Ti substituting for In, with H added, near the a-Al2O3/a-In3GaZn2O8 interface, 2.3 Å into the a-In3GaZn2O8 from interface 1 by HISS (remark: one site in one model; shallow levels aren't counted) => charge state stable throughout the band gap of amorphous In3GaZn2O8 2 e